Computed values

Within r²SCAN, Zn<sub>6</sub>ZrY [P-6m2, hexagonal] is found to have a formation energy of -0.3 eV per atom.